Formula, Case, Functional, Remark, Activation energy from the adsorbed reactant [eV]
reaction Ru(EtCp)2* → Ru(EtCp)* + (EtCp)* on Ru(0001) precovered with 0.6 (EtCp) per nm², 1.59 nm² cell, r²SCAN+rVV10//rev-vdW-DF2, the same calculation in rev-vdW-DF2 missed its lab check on clean surfaces' barriers; DFT didn't follow the whole path, 1.37